Simulation summary

Compound, Space group, System, Functional, Remark, Result, measured
Ba2PN3, Cmcm, "(110) surface, 16.4 Å film", GGA-PBEsol, -, electron affinity χ 1.58 eV, -
ordered Na₀.₅Li₀.₅O, #194, -, SevenNet-0 (machine-learned potential), -, G_Hill 24.03 GPa; Young's modulus (Voigt–Reuss–Hill average) 61.32 GPa; elastic modulus C11 90.23 GPa; elastic modulus C12 32.49 GPa; elastic modulus C13 26.12 GPa; elastic modulus C33 66.61 GPa, -
La₄AsTe₃, #166, "(10-10) surface, 3.8 Å thick film", GGA-PBEsol, -, workfunction 3.13 eV, -
ZrO2, C2/m, "(010) surface, 11.8 Å film", HSE, -, surface energy 1.37 J/m^2, "ZrO2 (amorphous): mean surface energy 0.5 J/m² (surface in air, drop solution calorimetry)"
ZrPS, C2/m, "Te substituting for S, 1 in 10", HSE, -, D(E) averaged from about 0.4 eV below to about 0.4 eV above EF 0.132 states/eV per atom, -
Cs2SrMnBr6, P-3m1, "(10-10) surface, 6.7 Å film", GGA-PBEsol, -, largest atomic spin magnetic moment 4.473 μ_B, -
La₃CrAl₃Ge₂, #189, -, GGA-PBEsol, -, polycrystalline transverse sound velocity 3.022 km/s; elastic Debye temperature θD 355.9 K, -
V₅Ru₆Si, #65, "(0 1 0) surface, 19.0 Å thick film", GGA-PBEsol, -, workfunction 4.86 eV, -
La₅Ag, #123, "copper dopant on a silver site, 1 of 4 replaced", r²SCAN, -, D(E) averaged from about 0.4 eV below to about 0.4 eV above EF 1.373 states/eV per atom, -
Na₅H₄F, #12, -, r²SCAN, -, ΔEf -0.82 eV atom⁻¹, -
Mn₃O₄, #88, "neutral manganese vacancy (site 2 of 2), 28 atoms per supercell", r²SCAN, -, largest displacement of a host atom 0.514 Å, -
Ba₃Cu₂Fe₂O₅Se₂, #139, -, HSE, not the ground state, D(E) averaged from about 0.4 eV below to about 0.4 eV above EF 0.067 states/eV per atom; DOS spin polarization near EF -77.23 %; largest atomic spin magnetic moment 4.058 μ_B, -
KP₂BiSe₆, #4, "neutral selenium vacancy (site 2 of 6), 40-atom supercell, referenced to the pure elements", r²SCAN, -, E_form 0.80 eV, -
In3Al2AsSb4, C2, -, HSE, -, calculated minimum direct band gap 0.992 eV; orientationally averaged effective hole mass (harmonic average) 0.130 mₑ, -
ordered Hf₀.₅Zr₀.₅W₂, #216, -, MS-B86bl, -, D(E) averaged from about 0.4 eV below to about 0.4 eV above EF 0.457 states/eV per atom, -
La₂RhPdGe₄, #38, "(1 1 0) surface, 6.2 Å thick film", r²SCAN, -, D(E) averaged from about 0.2 eV below to about 0.2 eV above EF 0.465 states/eV per atom, -